Simulation summary

With WC, we obtain for the CdPbAsP(010) surface in No. 9 (12.9 Å film) an ionization energy of 4.87 eV.
Calculations on the (110) surface of Li2CaBr4 (lithium calcium bromide) in No. 12 (8.1 Å film) with PBEsol+D3(BJ) yield an ionization energy of 6.78 eV.